Compound; Space group; System; Theory; Result; experiment
Sc4AlN5; C2/m; -; PBE; "a 10.40 angstrom; cell parameter along the b axis 3.139 angstrom; lattice parameter c 7.692 angstrom"; -
HfN; P63/mmc; -; PET-OMat-S (machine-learned potential); enthalpy of formation -1.8 eV/atom; HfN (cubic, Fm-3m): formation enthalpy = -373.6 kJ/mol (298 K)
orthorhombic tantalum tungsten molybdenum phosphide (TaWMoP3); #38; (010) face, 6.5 Å film; PBEsol; N(E) within ~0.2 eV of EF 0.739 states/eV per atom; -
PtCu; P-6m2; (11-20) surface, 8.2 Å film; EAM (force field); surface energy 2.6 J/m^2; -
trigonal Cd3Zn3SSe5; #156; -; HSE06@PBE; "calculated largest energy gap near the Fermi level 1.529 eV; calculated HOMO-LUMO energy gap ΔEHL 1.529 eV"; -
(11-20)-oriented hexagonal Ge3C surface; #187; 3.6 Å film; revPBE; work function Φ 4.3 eV; -
monoclinic ordered PbSi1.5Ge2.5; #5; -; r²SCAN; average distance d_avg from Pb to the 4 nearest atoms 2.704 angstrom; -
(100)-oriented tetragonal SrCdSbF surface; #129; 4.4 Å film; PET-MAD-S 1.6 (machine-learned potential); surface energy 0.6 J/m^2; -